rocksalt nickel oxide by r²SCAN+U → magnetic moment 0.00 μ_B/atom
Cu5K2NaSc4Sn5 in P3m1 by r²SCAN+rVV10 → magnetic moment 0.00 μ_B/atom
MnIn<sub>4</sub>As<sub>5</sub> in I-4, tetragonal by r2SCAN → magnetic moment 0.40 μ_B/atom
cubic antiperovskite Na<sub>3</sub>OCl by r2SCAN → magnetic moment 0.00 μ_B/atom
Zn4GeSiO8 in F-43m by r2SCAN → magnetic moment 0.00 μ_B/atom
Mo<sub>3</sub>N<sub>4</sub> in R-3m, rhombohedral by r²SCAN+rVV10 → magnetic moment 0.00 μ_B/atom
KBaScMoO6 in P4/nmm by r2SCAN → magnetic moment 0.00 μ_B/atom
Sr<sub>4</sub>TiO<sub>6</sub> in R-3c, rhombohedral by r2SCAN → magnetic moment 0.00 μ_B/atom
Pt<sub>4</sub>CuAl in Cmmm, orthorhombic by PBEsol → magnetic moment 0.00 μ_B/atom
Al<sub>2</sub>PBr<sub>3</sub> in I-42d, tetragonal by r2SCAN → magnetic moment 0.00 μ_B/atom
Li2ThO3 in Cmmm by r2SCAN → magnetic moment 0.00 μ_B/atom
TaW2Al in P4/nmm by r2SCAN → magnetic moment 0.00 μ_B/atom
Ca<sub>6</sub>Bi<sub>2</sub>S<sub>9</sub> in Cmcm, orthorhombic by r²SCAN+rVV10 → magnetic moment 0.00 μ_B/atom
Zn<sub>2</sub>BeS<sub>3</sub> in Cc, monoclinic by r²SCAN+rVV10 → magnetic moment 0.00 μ_B/atom
LaLu<sub>3</sub>Cr<sub>6</sub>O<sub>24</sub> in P-1, triclinic by r2SCAN → magnetic moment 0.00 μ_B/atom
Zr<sub>3</sub>Ta<sub>6</sub>C<sub>7</sub> in P-31m, trigonal by PBEsol → magnetic moment 0.00 μ_B/atom
CaZn<sub>3</sub>Al<sub>2</sub>Ta<sub>2</sub>O<sub>12</sub> in Pn-3, cubic by r2SCAN → magnetic moment 0.00 μ_B/atom
Ga<sub>2</sub>AlAs<sub>3</sub> in I-4m2, tetragonal by r²SCAN+rVV10 → magnetic moment 0.00 μ_B/atom
Na<sub>4</sub>Mg<sub>5</sub>Al<sub>2</sub>SiP<sub>8</sub> in P1, triclinic by HSEsol → magnetic moment 0.00 μ_B/atom
quartz-type aluminum arsenate by r2SCAN → magnetic moment 0.00 μ_B/atom
KNb5O8 in P4/m by r2SCAN → magnetic moment 0.00 μ_B/atom
LiCdAl<sub>3</sub>As<sub>4</sub> in P-43m, cubic by r2SCAN → magnetic moment 0.00 μ_B/atom
SrPoO<sub>3</sub> in P2<sub>1</sub>2<sub>1</sub>2<sub>1</sub>, orthorhombic by r2SCAN → magnetic moment 0.00 μ_B/atom
Mg<sub>4</sub>Ni<sub>3</sub>O<sub>8</sub> in Cmmm, orthorhombic by HSE06 → magnetic moment 0.00 μ_B/atom